Germanium at the antimony position (GeSb) in AuSnSb [No. 198] (1-in-8 replacement) was studied in DFT (LDA), where its DOS near EF (about ±0.4 eV) equals 0.434 states/eV per atom. A neutral interstitial boron atom (B_i) in VW4O12 [No. 139] (34-atom supercell) was studied in DFT (r2SCAN), where its DOS near EF (about ±0.4 eV) equals 0.278 states/eV per atom, its spin polarization ratio near the Fermi energy equals 27.43 %, its total spin magnetic moment of the cell equals 5.76 μ_B and its maximum atom-resolved spin moment equals 2.369 μ_B. Within TM, TiRu3RhAl3 [No. 99] is found to have a DOS near EF (about ±0.4 eV) of 0.536 states/eV per atom. Within hybrid DFT (HSE06), a neutral nitrogen interstitial (N_i) in YHf5N6 [No. 12] (36-atom supercell) is found to have a DOS near EF (about ±0.4 eV) of 0.195 states/eV per atom.